{"formula": "bare Ru(0001)", "case": "surface Ru atom (bonded to 9 Ru, and to C of the adsorbate; level with the adsorbate-free surface's top heavy atom) beside the adsorbed product of the step ZnEt2 → ZnEt* + Et*, coverage 0.99 per nm²", "xc": "r²SCAN+rVV10", "remark": "the product may have lower forms", "shortest Ru–Ru bond length [angstrom]": 2.59, "d_max(Ru–Ru) [angstrom]": 2.75, "length of the Ru-C bond to the adsorbed species [angstrom]": 2.17}